Calculated properties

vdW-DF2 predicts that SrNb$_{2}$O$_{6}$ (strontium metaniobate) [P$\bar{3}$1m] (-2.4% biaxial strain in the (0001) plane) (remark: doubtful) has a hole eff. mass (directional harmonic avg.) of 3.863 m₀.
vdW-DF2 gives InBNP [C2/m] a hole eff. mass (directional harmonic avg.) of 0.329 m₀.
GLLB-SC predicts that β-lead monoxide [Pbcm] (-1.6% uniaxial strain along [001]) has a hole eff. mass (directional harmonic avg.) of 3.647 m₀.
r2SCAN+SOC gives anatase hafnia (remark: doubtful) a hole eff. mass (directional harmonic avg.) of 1.081 m₀.